DFT results

## NiO (P63/mmc)
r2SCAN+U results
density ρ: 6.72 g/cc
experiment: NiO (cubic, Fm-3m): density = 6.67 g/cm³ (298 K)

## GdMgCu2 (Fm-3m)
DFT-PBE results
density ρ: 6.80 g/cc
energy relative to the most stable decomposition products: 32 meV per atom
E_coh: 3.24 eV per atom
electronic density of states at the Fermi level N(EF): 0.84 per eV per atom